DFT results

Task: estimate the PBEsol ΔSCF on r2SCAN+rVV10 geometries result for an N atom (in C4H13N2Sn; bonded to 2 C and Sn; accepting an H bond from O; one of 2 alike) of the adsorbed product of the step O-Sn(NMe2)3* → O-SnH(NMe2)2* + MeN=CH2 (earlier: Sn(NMe2)4 binds at O-H and loses NMe2 as HNMe2) on SiO2(101) (α-cristobalite, single SiOH: 4.9 nm⁻²) (coverage 0.61 × 10¹⁴ cm⁻²) (remark: not checked against measurements; the product may have lower forms).
Answer: N 1s core-level shift relative to N bonded to 2 C and Sn in gas-phase Sn(NMe2)4 1.11 eV

Task: estimate the HSE06 ΔSCF on r2SCAN+rVV10 geometries result for an N atom (bonded to 2 C, and to Si of the surface) of intact adsorbed pyridine on amorphous Si3N4 bearing 4.3 NH2 groups and 4.3 NH groups per square nanometer (coverage 0.86 × 10¹⁴ cm⁻²) (remark: not checked against measurements; one small patch, and a learned potential made the glass; the surface is metastable, as it has a lower form; less sure, as electrons probably drifted into a level that the hole pulls down).
Answer: core-level N 1s binding-energy shift (relative to N bonded to 2 C in gaseous pyridine) -0.38 eV